{"formula": "orthorhombic Fe₃Co₂Ni", "sg": "Cmmm, no. 65", "case": "+1.5% isotropic strain within the (010) plane", "xc": "MACE-MPA-0 (machine-learned potential)", "remark": "doubtful: it relaxed to a cell whose proportions differ from the given one's by over 8%", "strain energy [meV per atom]": 5.880, "direction-averaged in-plane stress σ_ip (positive for tension) [GPa]": 5.222}
{"formula": "MgZnO2", "sg": "Cmmm", "case": "+0.8% biaxial strain in the (001) plane", "xc": "vdW-DF-cx+U", "strain energy [meV per atom]": 0.519, "direction-averaged in-plane stress σ_ip (positive for tension) [GPa]": 1.073}
{"formula": "hexagonal Nb₄InC₃", "sg": "P6₃/mmc, no. 194", "case": "uniaxial ε_[0001] = +1.6%, ε_⊥ = 0", "xc": "SevenNet-l3i5 (machine-learned potential)", "strain energy [meV per atom]": 3.901, "uniaxial tensile stress (negative in compression) [GPa]": 5.575}
{"formula": "WZ GaAs", "case": "+2.4% isotropic strain within the (0001) plane", "xc": "r2SCAN meta-GGA", "strain energy [meV per atom]": 13.66, "direction-averaged in-plane stress σ_ip (positive for tension) [GPa]": 3.826}
{"formula": "Pb6SSe3Te2", "sg": "Pm", "case": "+1.5% uniaxial strain along [001]", "xc": "GFN1-xTB (tight binding)", "strain energy [meV per atom]": 0.243, "uniaxial tensile stress (negative in compression) [GPa]": 0.059}
{"formula": "AsSbSTe2", "case": "sheet, +0.8% biaxial strain in its plane", "xc": "GGA-PBE", "strain energy [meV per atom]": 0.964, "average in-plane stress (tensile positive) [N/m]": 0.690}
{"formula": "rhombohedral SiGe", "sg": "R3m, no. 160", "case": "+1.6% isotropic strain within the (0001) plane", "xc": "PET-MAD-S 1.6 (machine-learned potential)", "strain energy [meV per atom]": 5.867, "direction-averaged in-plane stress σ_ip (positive for tension) [GPa]": 2.684}
{"formula": "A15 V₃Si", "sg": "Pm3̄n, no. 223", "case": "(001) in-plane biaxial strain of +2%, no out-of-plane cell relaxation", "xc": "MACE-MPA-0 (machine-learned potential)", "strain energy [meV per atom]": 10.32, "direction-averaged in-plane stress σ_ip (positive for tension) [GPa]": 6.010}
{"formula": "monoclinic K₄AgAuBi₂", "sg": "C2/m, no. 12", "case": "+0.5% isotropic strain within the (100) plane", "xc": "PBE+D3(BJ)", "strain energy [meV per atom]": 0.149, "direction-averaged in-plane stress σ_ip (positive for tension) [GPa]": 0.135}
{"formula": "rhombohedral GaAlPSb", "sg": "R3m, no. 160", "case": "-0.75% isotropic strain within the (0001) plane", "xc": "GGA-PBEsol", "strain energy [meV per atom]": 1.112, "direction-averaged in-plane stress σ_ip (positive for tension) [GPa]": -0.997}
{"formula": "trigonal WMo₂S₆", "sg": "P3m1, no. 156", "case": "-1% uniaxial strain parallel to [112̄0]", "xc": "PET-OMAD-S+D3(BJ) (machine-learned potential)", "strain energy [meV per atom]": 1.252, "uniaxial tensile stress (negative in compression) [GPa]": -2.428}
{"formula": "monoclinic Fe₂Co₃Ni", "sg": "Cm, no. 8", "case": "(100) in-plane biaxial strain of +2.25%, no out-of-plane cell relaxation", "xc": "SevenNet-0 (machine-learned potential)", "strain energy [meV per atom]": 8.621, "direction-averaged in-plane stress σ_ip (positive for tension) [GPa]": 5.674}
{"formula": "CdHgSeTe", "sg": "P3m1", "case": "-3% biaxial strain in the (0001) plane", "xc": "SevenNet-l3i5 (machine-learned potential)", "strain energy [meV per atom]": 12.29, "direction-averaged in-plane stress σ_ip (positive for tension) [GPa]": -1.998}
{"formula": "tetragonal LaCuOSe", "sg": "P4/nmm, no. 129", "case": "(001) in-plane biaxial strain of -2.4%, no out-of-plane cell relaxation", "xc": "MACE-MPA-0+D3(BJ) (machine-learned potential)", "strain energy [meV per atom]": 14.72, "direction-averaged in-plane stress σ_ip (positive for tension) [GPa]": -5.990}
{"formula": "hexagonal CuSe", "case": "+1.5% isotropic strain within the (0001) plane", "xc": "MACE-MPA-0 (machine-learned potential)", "strain energy [meV per atom]": 4.427, "direction-averaged in-plane stress σ_ip (positive for tension) [GPa]": 2.239}
{"formula": "orthorhombic W₂MoO₉", "sg": "Cmmm, no. 65", "case": "-1% isotropic strain within the (001) plane", "xc": "GGA-PBE", "strain energy [meV per atom]": 4.669, "direction-averaged in-plane stress σ_ip (positive for tension) [GPa]": -4.570}
{"formula": "Mg2ZnO3", "sg": "Immm", "case": "-2.4% biaxial strain in the (010) plane, other dimensions held", "xc": "GGA-PBEsol", "strain energy [meV per atom]": 15.30, "direction-averaged in-plane stress σ_ip (positive for tension) [GPa]": -11.15}
{"formula": "SnPt₂S₂Te₃Se", "case": "2D slab, uniaxial ε = +1.2% along the shortest lattice translation", "xc": "r²SCAN+rVV10", "strain energy [meV per atom]": 1.268, "uniaxial stress (tension positive) [N/m]": 0.842}
{"formula": "tetragonal Cs₂HgF₄", "sg": "I4/mmm, no. 139", "case": "+3% isotropic strain within the (001) plane", "xc": "WC", "strain energy [meV per atom]": 4.796, "direction-averaged in-plane stress σ_ip (positive for tension) [GPa]": 1.138}
{"formula": "In3GaSe3S", "sg": "P3m1", "case": "-1% biaxial strain in the (0001) plane", "xc": "rVV10", "strain energy [meV per atom]": 1.354, "direction-averaged in-plane stress σ_ip (positive for tension) [GPa]": -0.790}
{"formula": "rhombohedral CaPbF₄", "sg": "R3̄m, no. 166", "case": "(0001) in-plane biaxial strain of +2%, no out-of-plane cell relaxation", "xc": "WC", "strain energy [meV per atom]": 6.981, "direction-averaged in-plane stress σ_ip (positive for tension) [GPa]": 3.546}
{"formula": "BiSbSe₃", "case": "2D slab, strained +1% along both in-plane axes", "xc": "DFT-LDA", "strain energy [meV per atom]": 1.677, "average in-plane stress (tensile positive) [N/m]": 0.938}
{"formula": "tetragonal K₃Cd₂Cl₇", "sg": "I4/mmm, no. 139", "case": "(100) in-plane biaxial strain of -2.25%, no out-of-plane cell relaxation", "xc": "GGA-PBE", "strain energy [meV per atom]": 6.734, "direction-averaged in-plane stress σ_ip (positive for tension) [GPa]": -1.460}
{"formula": "GeSi3O8", "sg": "C2", "case": "-1% biaxial strain in the (001) plane", "xc": "SevenNet-l3i5 (machine-learned potential)", "strain energy [meV per atom]": 0.544, "direction-averaged in-plane stress σ_ip (positive for tension) [GPa]": -0.564}
{"formula": "trigonal Co₇Pd₃", "sg": "P3m1, no. 156", "case": "+0.5% uniaxial strain parallel to [11̄00]", "xc": "PET-OMat-S (machine-learned potential)", "strain energy [meV per atom]": 0.216, "uniaxial tensile stress (negative in compression) [GPa]": 1.127}
{"formula": "rhombohedral MgZn₃O₄", "sg": "R3m, no. 160", "case": "-3% uniaxial strain parallel to [11̄00]", "xc": "rigid-ion Morse (force field)", "strain energy [meV per atom]": 2.818, "uniaxial tensile stress (negative in compression) [GPa]": -2.304}
{"formula": "orthorhombic Ni₃Ag₃Sn₂", "sg": "Pmm2, no. 25", "case": "+0.8% uniaxial strain parallel to [001]", "xc": "MACE-MPA-0 (machine-learned potential)", "strain energy [meV per atom]": 0.117, "uniaxial tensile stress (negative in compression) [GPa]": 0.286}
{"formula": "CuCl2", "case": "sheet, +3% uniaxial strain in its plane, at right angles to a shortest lattice vector, other dimensions held", "xc": "SevenNet-0 (machine-learned potential)", "strain energy [meV per atom]": 0.732, "uniaxial stress (tension positive) [N/m]": 0.192}
{"formula": "orthorhombic FeCoB", "sg": "Amm2, no. 38", "case": "+3% uniaxial strain parallel to [100]", "xc": "PET-OMat-S (machine-learned potential)", "strain energy [meV per atom]": 7.292, "uniaxial tensile stress (negative in compression) [GPa]": 8.532}
{"formula": "FeSi-type OsSi", "case": "(111) in-plane biaxial strain of +2%, no out-of-plane cell relaxation", "xc": "r2SCAN meta-GGA", "strain energy [meV per atom]": 17.78, "direction-averaged in-plane stress σ_ip (positive for tension) [GPa]": 10.06}
{"formula": "AlNbO4", "sg": "Cmmm", "case": "+1% uniaxial strain along [001]", "xc": "GGA-PBE", "strain energy [meV per atom]": 1.225, "uniaxial tensile stress (negative in compression) [GPa]": 3.790}
{"formula": "hexagonal HfZrMo₂N₄", "sg": "P6̄m2, no. 187", "case": "-1% isotropic strain within the (0001) plane", "xc": "PET-OMat-S (machine-learned potential)", "strain energy [meV per atom]": 3.924, "direction-averaged in-plane stress σ_ip (positive for tension) [GPa]": -5.843}